First-principles data

When the nearest metal to an H on metal at an O vacancy holding two H (charge +2) in amorphous InGaZnO4 is calculated with r²SCAN ΔSCF (remark: not checked against measurements; a learned potential made the glass; without the cell's charged background, about 0.2 eV higher per unit of positive charge; some sites include a lasting rearrangement of the glass), the mean shift in Ga 2p core-electron binding energy (ΔCEBE) across 6 sites where the atom is gallium, measured from that element's average in the defect-free film is 0.35 eV, the minimum Ga 2p core-level binding-energy shift over 6 Ga sites (relative to the Ga mean in the defect-free film) is 0.10 eV, the Ga 2p core-level shift (CLS) from the mean Ga 2p BE of the defect-free film, maximum across the 6 sites that are Ga is 0.70 eV, the mean shift in Zn 2p core-electron binding energy (ΔCEBE) across 5 sites where the atom is zinc, measured from that element's average in the defect-free film is 0.57 eV, the minimum Zn 2p core-level binding-energy shift over 5 Zn sites (relative to the Zn mean in the defect-free film) is 0.15 eV and the Zn 2p core-level shift (CLS) from the mean Zn 2p BE of the defect-free film, maximum across the 5 sites that are Zn is 1.30 eV.